{"formula": "Ba2YWO6", "sg": "P42/m", "xc": "r²SCAN+U", "paramagnetic Curie temperature θ_p [K]": 16}
{"formula": "HfMnZn17", "sg": "R3m", "xc": "r2SCAN", "average Bader volume per Hf atom [Å^3]": 16.7, "average Bader volume per Mn atom [Å^3]": 15.6, "average Bader volume per Zn atom [Å^3]": 14.6}